Calculated properties

| Compound | Case | Theory | Remark | Isotropic hyperfine parameter a for zirconium-91 [MHz] |
|---|---|---|---|---|
| m-O2Zr | nearest-neighbor Va(O)–Ta(Zr) pair, charge 0, spin 1/2, on the O site with 4 Zr at a mean 2.21 Å, about C1 symmetry, nucleus: Zr with 7 O at 2.04 to 2.27 Å, 3.58 Å from the atom with the most spin | PBEsol on HSE06 geometries | hardly checked against measurements for such a metal; the isotropic part is numerically unsure by about 3 MHz; the isotropic part lacks core polarization | -4.30 |